First-principles data

* orthorhombic BeTa₃Ga in Cmmm, no. 65: PET-OMat-S (machine-learned potential) bulk modulus 173 GPa
* FeCoTe2 in P-4m2: DFT-LDA bulk modulus 51 GPa